DFT results

formula; space group; functional; CIE 1976 lightness; colour parameter a*; CIE b*; C*
Y2Ir2Ga; C2/c; r2SCAN; 74; 1; 1; 2
CuRu₂La₂; Immm; r2SCAN; 79; 0.00; -2; 2